- amorphous InGaZnO4 with a low mass density of 5.53 g cm⁻³, O atom (neighbours Zn at 1.95 Å (which has 3 O), Zn at 1.95 Å (4 O), In at 2.08 Å (5 O); 3.38 Å from the defect) at an O vacancy (charge 0; the missing O was bonded to 1 In, 1 Ga and 2 Zn; nearest metals In at 1.9 Å, Zn at 2.0 Å, Zn at 2.2 Å, Ga at 2.3 Å and Zn at 3.6 Å): r²SCAN ΔSCF (remark: not checked against measurements; a learned potential made the glass) ΔE_B(O 1s) with respect to the pristine-film O average -0.88 eV